Simulation summary

According to r2SCAN, hexagonal lithium arsenide in P6_3/mmc has a root-mean-square displacement of Li along one axis at 0 K of 0.096 Å and a root-mean-square displacement of As along one axis at 0 K of 0.044 Å.

At the r2SCAN level, α-La2WO6 shows a n_a of 2.081, an index of refraction for b-polarized light of 2.064 and a n (E ∥ c) of 2.084.

According to HSE06+SOC, rhombohedral Ag3Bi3SnSe8 in R-3m has a σ_a/τ (undoped, 300 K) of 0.00063 ×10¹⁸ per Ω m s, a σ_a/τ (undoped, 600 K) of 0.14 ×10¹⁸ per Ω m s, a σ_a/τ (undoped, 900 K) of 1.1 ×10¹⁸ per Ω m s, a relaxation-time-normalized electrical conductivity of the undoped crystal parallel to the c axis at 300 K of 0.00026 ×10¹⁸ per Ω m s, a relaxation-time-normalized electrical conductivity of the undoped crystal parallel to the c axis at 600 K of 0.066 ×10¹⁸ per Ω m s and a relaxation-time-normalized electrical conductivity of the undoped crystal parallel to the c axis at 900 K of 0.60 ×10¹⁸ per Ω m s.

According to r²SCAN+rVV10, SrIn2S4 in Cccm (at 300 K) has a median speed of heat-carrying phonons along the lowest-κ direction of 1.4 km s⁻¹ and a median τ_ph (heat carriers, lowest-κ direction) of 18 ps.